Computed values

the P42/mnm phase of SnO₂ containing 1.7×10²¹ tungsten atoms per cm³ in place of 6.25% of its tin atoms (neutral dopants arranged periodically, fixed undoped r2SCAN cell, without spin-orbit interaction) was studied in HSE06 on r2SCAN geometries (remark: not checked against measurements; dopant states pin the Fermi level, so the carrier count is an estimate), where its calculated mean energy of the majority-spin W d level in the gap (above the valence band edge) equals 2.59 eV, its calculated bottom of the majority-spin W d level in the gap (above the valence band edge) equals 2.58 eV, its calculated top of the majority-spin W d level in the gap (above the valence band edge) equals 2.61 eV, its filling of the majority-spin W d level in the gap equals 100 % and its share on W of the majority-spin W d level in the gap equals 73 %.

Within r2SCAN+rVV10//rev-vdW-DF2, the reaction Ru(CH3)* + H* → Ru* + CH4* on Ru(0001) (remark: the same calculation in rev-vdW-DF2 missed its lab check; only an estimate, as no saddle converged) is found to have an activation barrier from the separately adsorbed reactants of 0.88 eV.

An ordered monolayer of the thiol C11H22S (R-SH → RS* + ½ H2, R = undec-10-enyl) on unmodified tungsten (110) (areal density 3.54 nm⁻², 1-molecule supercell) was studied in BEEF-vdW on rev-vdW-DF2 geometries (remark: not checked against measurements), where its reaction energy per molecule (from the uncoated surface and the gas, negative if favourable) equals -2.86 eV and its work function of the uncoated surface equals 5.05 eV.

Within r2SCAN+rVV10, one Ni adatom on 4% biaxially tensile-strained free-standing monolayer 1H-MoS₂ with two S vacancies, one on each face, as near as they can be (where the adatom comes to rest) (remark: this method missed its lab check) is found to have a distance from the sheet's mid-plane of 1.64 Å.

Within harmonic transition-state theory on r2SCAN+rVV10//rev-vdW-DF2, the elementary step C₂H₅* + * → C₂H₄* + H* on NiSi₂(111) with Si termination (remark: the same calculation in rev-vdW-DF2 missed its lab check on barriers) is found to have a log10 of the forward rate constant in s⁻¹ (200 °C) of -5.6, a log10 of the forward rate constant in s⁻¹ (300 °C) of -2.3, a log10 of the forward rate constant in s⁻¹ (400 °C) of 0.0 and a log10 of the backward rate constant in s⁻¹ (300 °C, per site at unit coverages) of 2.2.

Within HSE06-D3//r2SCAN+rVV10, PCl₃ on an amorphous SiO₂ film surface with [OH] = 4.1 nm⁻² (non-dissociative adsorption, θ = 0.69 nm⁻²) (remark: the same calculation in r2SCAN+rVV10 missed its lab check; one small patch, and a learned potential made the glass; the surface is metastable, as it has a lower form) is found to have an adsorption energy (negative if bound) of -0.75 eV.

Within DD-r2SCAN, Cl on O's site next to Li on Ga's site in beta-Ga2O3 (space group C2/m) (in its lowest form at each charge) (remark: not checked against measurements) is found to have a lowest principal value of the elastic dipole (positive if it expands the crystal) (charge -1, Fermi level at the valence band top) of 8.0 eV, a middle principal value of the elastic dipole (positive if it expands the crystal) (charge -1, Fermi level at the valence band top) of 10.7 eV and a highest principal value of the elastic dipole (positive if it expands the crystal) (charge -1, Fermi level at the valence band top) of 10.9 eV.

The reaction [C6H13S]* + MoO2Cl2 → Cl* + [C6H13S]MoO2Cl at a full inhibitor layer of hexanethiol (bound by HexSH + OH* → C6H13S* + H2O; 4.5 per nm²), less one molecule per cell, on amorphous Al2O3 with 7.2 OH per nm² (1.11 nm² cell, gas at 10 Pa) was studied in transition-state theory on r2SCAN+rVV10 (remark: not checked against measurements; from a constrained structure, not a true saddle; one patch of a glass that a learned potential made; the products lie above the transition state; the slab has a lower form; the top may be a constrained point on the way into the layer; with estimated vibrations), where its Arrhenius activation energy of the reaction from the adsorbed state (400 °C) equals 0.64 eV, its log10 of the prefactor of the reaction from the adsorbed state in s⁻¹ (400 °C) equals 12.4, its log10 of the rate constant of the reaction from the adsorbed state in s⁻¹ (400 °C) equals 7.6 and its log10 of the reaction probability per collision (400 °C) equals -5.8.

the gas-phase dissociation ZrCl2(OtBu)⁻ → ZrCl2⁻ + OtBu was studied in ωB97M-V//ωB97X-D3(BJ) (remark: not checked against measurements), where its dissociation energy at 0 K equals 4.79 eV.

Within r2SCAN+rVV10//rev-vdW-DF2, the reaction Nb(N(CH3)2)2* + H* → Nb(N(CH3)2)* + HN(CH3)2* on Si-terminated NbSi2(10-12) (remark: the same calculation in rev-vdW-DF2 missed its lab check) is found to have an activation barrier from the separately adsorbed reactants of 1.48 eV.

w-AlN:Sc with Sc at 8.33% of cation sites ((0001) film, ε_xx = ε_yy = 0%, single SQS cell (Al₄₄Sc₄N₄₈)) was studied in DFT-r2SCAN (remark: not checked against measurements), where its lattice constant a equals 3.145 Å and its lattice constant c equals 4.995 Å.

The Al_Si–Hᵢ pair in hafnon (HfO₄Si) (charge 0, C1 symmetry, local vibrational mode: the 2nd highest of 4, a bend or wag of H across its bond to O) was studied in PBEsol at r2SCAN's lattice (remark: may lie within the host's longitudinal optical band), where its harmonic wavenumber equals 1135 cm-1.

gaseous CdBr2 (name: cadmium dibromide) was studied in r2SCAN-D4//ωB97X-D3(BJ) (remark: this method's mean absolute error is over its lab check's limit), where its vertical ionization energy equals 9.98 eV.

the noncentrosymmetric orthorhombic Pca2₁ polymorph of ZrO₂ ((111) film, +1% biaxial strain, homogeneous switching with exchange of the polar and spacer layers) was studied in DFT-r2SCAN (remark: not checked against measurements), where its switching barrier equals 36.9 meV per formula unit and its spontaneous polarization (half the charge switched along c) equals 48.8 μC/cm².

Within transition-state theory on r2SCAN+rVV10, a single Mo adatom at an A step (with a square microfacet) of Cu(111) (remark: this method missed its lab check on barriers; the adatom is metastable, as it's lower once it enters or rearranges the surface; the prefactor is assumed, and may be tenfold off) is found to have a rate per path of descending the step by exchange (25 °C) of 790000 s⁻¹, a rate per path of descending the step by exchange (100 °C) of 1.3e+07 s⁻¹, a rate per path of descending the step by exchange (250 °C) of 3.4e+08 s⁻¹ and a rate per path of descending the step by exchange (400 °C) of 2.1e+09 s⁻¹.

Within PBE0-D3(BJ)//ωB97X-D3(BJ), cleavage of the MoH₄–H bond in gas-phase MoH₅ (remark: not checked against measurements) is found to have a bond dissociation energy at 0 K of 2.03 eV.

Within r2SCAN+rVV10, the reaction F(g) → F(surface) on initially unpassivated GaN(10-10) with fluorine adsorbed to an areal density of 2.0 atoms/nm² (0.99 nm^2 surface supercell) (remark: not checked against measurements) is found to have a mean reaction energy (from zero up to this coverage) of -3.94 eV.

Within r2SCAN with HSE06 band edges, interstitial Cu in ferroelectric LiNbO3 (space group R3c) (remark: a lower state may be missing; the guest may have taken a host atom's site; such peaks were too low in GaN) is found to have an emission peak if radiative (hole capture at charge +1) of 1.85 eV.

Within DFT-HSE06, vacancy-compensated Ca-doped Pca2₁ Hf₀.₅Zr₀.₅O₂, Ca on 3.12% of cation sites and vacancies on 1.56% of O sites (σ = 0, single SQS configuration, Zr₁₆Hf₁₅CaO₆₃) (remark: not checked against measurements) is found to have a mean optical permittivity of 4.49.

Within ωB97X-D3(BJ), gaseous V(O)Me3⁺ (doublet, rearranged, cation of: trimethyloxovanadium) is found to have a V-O distance of 1.530 Å and a shortest V-C distance of 1.983 Å.

Fe3Al2Si4 (space group Cmcm) (r2SCAN structure, axes a < c < b) was studied in LAK + Boltzmann transport with a constant mean free path (remark: the same calculation in r2SCAN missed its lab check; so anisotropic that a polycrystal's value can lie far from the mean; numerically unsure, as it hardly conducts in one direction), where its ordinary weak-field Hall coefficient at 295 K (negative if electron-like) (field along a) equals 76.5 ×10⁻¹⁰ m³/C, its ordinary weak-field Hall coefficient at 295 K (negative if electron-like) (field along b) equals 4.18 ×10⁻¹⁰ m³/C, its ordinary weak-field Hall coefficient at 295 K (negative if electron-like) (field along c) equals 6.44 ×10⁻¹⁰ m³/C and its ordinary weak-field Hall coefficient at 295 K (negative if electron-like) (averaged over directions) equals 29.1 ×10⁻¹⁰ m³/C.

co-substituted layered hexagonal Al₀.₆₇Sc₀.₃₃N (no buckling allowed) with Ca at a cation fraction of 2.08% and O at an anion fraction of 2.08% (σ = 0, single SQS configuration, Al₃₁Sc₁₆CaN₄₇O) was studied in r2SCAN+rVV10 (remark: not checked against measurements), where its lattice constant a equals 3.441 Å and its lattice constant c equals 4.298 Å.

the gas-phase ion-pair formation e⁻ + ScHEt2 → ScHEt⁺ + C2H5⁻ + e⁻ was studied in B2GP-PLYP-D3(BJ)//ωB97X-D3(BJ) (remark: not checked against measurements), where its thermochemical threshold energy at 0 K equals 9.10 eV.

Within DFT-HSE06, wurtzite-phase Al₀.₇₅Sc₀.₂₅N in which 2.08% vacancies on the cation sublattice are compensated by 2.08% vacancies on the nitrogen sublattice (σ = 0, single SQS configuration, Al₃₅Sc₁₂N₄₇) is found to have a static permittivity perpendicular to c (at fixed strain) of 8.95 and a static permittivity along c (at fixed strain) of 12.89.